Simulation summary

| crystal | case | method | result |
|---|---|---|---|
| the first transition state in the aqueous cleavage of the Ge-O bond of Ge(OH)F2-OSiH3 (a cluster model of SiGe's oxide) by HF with H3O⁺ | 3 further explicit waters, etchant at 1 mol/L, its parts already together, associative path; at this point: Ge-F forms and H transfer | ωB97M-V/SMD//B3LYP-D4 | Ge–O(leaving group) Wiberg bond index 0.81; q_IAO(central Ge) 1.91 e; partial charge on the leaving oxygen from intrinsic atomic orbital analysis -0.96 e; Wiberg bond order (WBO) of the forming germanium–fluorine bond 0.08 |
| fourth transition state in the aqueous cleavage of the Ge-O bond of GeF3-OSi(OH)3 (a cluster model of a silicate of Ge) by water | 3 further explicit waters, in pure water, associative path; at this point: H transfer | ωB97M-V/SMD//B3LYP-D4 | Ge–O(leaving group) Wiberg bond index 0.26; q_IAO(central Ge) 1.83 e; partial charge on the leaving oxygen from intrinsic atomic orbital analysis -0.83 e |
| intermediate formed during Ge–O scission of the SiGe model cluster GeH(SiH3)2-OH by aqueous HF | 3 further explicit waters, etchant at 1 mol/L, associative path; at this point: adduct | ωB97M-V/SMD//B3LYP-D4 | Ge–O(leaving group) Wiberg bond index 0.16; q_IAO(central Ge) 0.50 e; partial charge on the leaving oxygen from intrinsic atomic orbital analysis -0.76 e; Wiberg index of the Ge–F bond just formed 0.47 |
| the second transition state in the aqueous cleavage of the Ge-O bond of Ge(OH)3-OGe(OH)3 (a cluster model of GeO2) by HF2⁻ | 2 further explicit waters, etchant at 1 mol/L, associative path; at this point: Ge-O breaks and H transfer | ωB97M-V/SMD//B3LYP-D4 | Ge–O(leaving group) Wiberg bond index 0.40; q_IAO(central Ge) 1.76 e; partial charge on the leaving oxygen from intrinsic atomic orbital analysis -0.88 e |
| second transition state in the aqueous cleavage of the Ge-O bond of GeF3-OSi(OH)3 (a cluster model of a silicate of Ge) by HF with H3O⁺ | 3 further explicit waters, etchant at 1 mol/L, its parts already together, associative path; at this point: Ge-O forms | ωB97M-V/SMD//B3LYP-D4 | Ge–O(leaving group) Wiberg bond index 0.69; q_IAO(central Ge) 1.92 e; partial charge on the leaving oxygen from intrinsic atomic orbital analysis -0.98 e; Wiberg bond order (WBO) of the forming germanium–oxygen bond 0.05 |